Within dielectric-dependent range-separated hybrid r2SCAN, substitutional Zn on the Mo site in freestanding 2H-MoSe2 monolayer (remark: such values missed their lab check) is found to have a (+1/0) level relative to the valence band maximum of 0.39 eV, a (+1/0) level's depth below the conduction band minimum of 2.05 eV, a charge-state transition energy E(+1/0) on the absolute vacuum scale of -5.60 eV, a (0/-1) level relative to the valence band maximum of 1.15 eV, a (0/-1) level's depth below the conduction band minimum of 1.29 eV and a charge-state transition energy E(0/-1) on the absolute vacuum scale of -4.84 eV.
substitutional Ni on the Te site in freestanding 2H-MoTe2 monolayer was studied in r2SCAN+rVV10 (remark: such values missed their lab check), where its (-1/-2) level relative to the valence band maximum equals 1.64 eV, its (-1/-2) level's depth below the conduction band minimum equals -0.46 eV and its charge-state transition energy E(-1/-2) on the absolute vacuum scale equals -3.44 eV.
An interstitial aluminum atom (Al_i) in cubic diamond (C) was studied in DD-RSH-CAM (remark: a lower state may be missing; this method missed its lab check), where its (+3/+2) level relative to the valence band maximum equals 0.85 eV, its (+3/+2) level's depth below the conduction band minimum equals 4.70 eV, its (+2/+1) level relative to the valence band maximum equals 1.82 eV, its (+2/+1) level's depth below the conduction band minimum equals 3.74 eV and its (+1/0) level relative to the valence band maximum equals 2.12 eV.
Within HSE, B on Si's site next to a vacancy of Si in diamond cubic Si [Fd-3m] (in its lowest form at each charge) is found to have a (+1/0) level relative to the valence band maximum of 0.24 eV, a dε(+1/0)/dP, referenced to the VBM of -37 meV/GPa and a pressure coefficient of the depth of the (+1/0) charge transition level below the conduction band edge of 19 meV/GPa.